Computed values

crystal	case	functional	remark	pKa at 25 °C
acid dissociation equilibrium [Mn(H₂O)₆]³⁺ ⇌ [Mn(OH)(H₂O)₅]²⁺ + H⁺ in water	-	r2SCAN-D4/SMD//B3LYP-D4 with 12 explicit outer waters	the same calculation in ωB97M-V/SMD missed its lab check; the method's mean absolute error on like measurements is 2.6 log units; a structure keeps a stray imaginary mode	-3.4
acid dissociation C₆H₅O₂⁻ ⇌ C₆H₄O₂²⁻ + H⁺ in aqueous solution	ligand, in any protonation state: catecholate	ωB97M-V/SMD//B3LYP-D4 with 12 explicit outer waters plus a DLPNO-CCSD(T) correction found without them	the method's mean absolute error on like measurements is 1.0 log units	12.9